First-principles data

compound  space group  functional  binding energy of a hydrogen-like donor [meV]  orbital radius of a hydrogen-like donor [Å]  static permittivity that screens a point charge
MgSe  Cmmm, orthorhombic  DFT (r2SCAN)  24.6  19.4  14.9